{"compound": "amorphous InGaZnO4 quenched at 3 K/ps", "system": "Zn atom (bonded to 4 O; 2.53 Å from the defect) at interstitial H (charge -1; as a hydroxyl; nearest metals Ga at 2.4 Å, Ga at 2.5 Å, Zn at 2.5 Å, Ga at 2.8 Å and In at 2.8 Å)", "method": "LAK on r2SCAN geometries", "remark": "such values missed their lab check; a learned potential made the glass; the structure isn't a minimum in HSE06; metals trap two of the electrons, and in HSE06 such forms are almost never as stable as charge +1; includes a lasting rearrangement of the glass; the sign means little, as η is near 1", "zinc-67 quadrupolar coupling C_Q [MHz]": 23.9}
{"compound": "Ru", "space_group": "P63/mmc", "system": "Ge on Ru's site at the top of the slip by 1/3[-12-10] on (10-10)", "method": "RPBE on r2SCAN geometries", "remark": "not checked against measurements", "segregation energy at the site closest to the fault plane (negative = bound) [eV]": -0.432, "ΔE_seg (most favorable site near the fault, negative = segregation favored) [eV]": -0.676}
{"compound": "a 2-atom Sn cluster on α-cristobalite SiO2(101) with 4.9 single silanols per nm²", "system": "unreacted with the surface", "method": "HSE06+D3(BJ)//r2SCAN+rVV10", "remark": "the same calculation in r2SCAN+rVV10 missed its lab check", "energy of the heaped or upright form less the flat-lying form [eV]": 0.17}
{"compound": "monoclinic HfO2", "space_group": "P2_1/c", "system": "pair made of C at the O position and N at the O position, charge 0, spin 1/2, on the O site with 4 Hf at a mean 2.20 Å and the O site with 3 Hf at a mean 2.08 Å, about C1 symmetry, nucleus: N with 1 C at 1.46 Å and 4 Hf at 2.09 to 2.55 Å, part of the defect, 1.46 Å from the atom with the most spin", "method": "DD-PBE0 on HSE06 geometries", "remark": "this charge is never the stable one", "isotropic hyperfine parameter A_iso of ¹⁴N [MHz]": 2.81, "axial part b of the ¹⁴N hyperfine interaction (A∥ = a_iso + 2b) [MHz]": 7.71, "¹⁴N NQCC [MHz]": 2.67, "N↑ − N↓ in the atom's Voronoi cell [electrons]": 0.156}